First-principles data

Crystal & Space group & Theory & Mean atomic volume [A^3/atom] \\
\hline
KNaO & P3m1, #156 & DFT (PBEsol) & 20.0 \\
TiTa5Pt2 & P-4m2, #115 & r2SCAN meta-GGA & 17.0 \\